First-principles data

When GeSi$_5$ [P2/m] is calculated with LDA, the V/N is 20 Å3/atom. When NiAs-type scandium monotelluride (ε_[1-100] = -2%, uniaxial) is calculated with HISS, the V/N is 25 Å3/atom. We ran HSE06 on the scandium indium gallium nitride Sc$_3$InGa$_2$N$_6$ [Pmmm] and found that its V/N is 11 Å3/atom. When GaAuTeSe [I2$_1$2$_1$2$_1$] is calculated with vdW-DF3-opt2, the V/N is 28 Å3/atom.